DFT results

Q: What does r²SCAN give for Si substituting for Mo at the Σ9 (114)[1-10] symmetric tilt grain boundary in bcc Mo (GB area per Si atom 0.21 nm², pulled perpendicular to the GB at 0 K with Poisson contraction suppressed, GBs spaced 14 Å apart in a 36-site bicrystal of minimum transverse size 4.5 Å, strain referred to the length L_0 of the pure bicrystal)?
A: The distance between the Mo-Mo neighbours that the load stretches most (at 0% strain) is 3.17 Å and the maximum void radius (center to nearest nucleus) at 0% strain is 2.1 angstrom.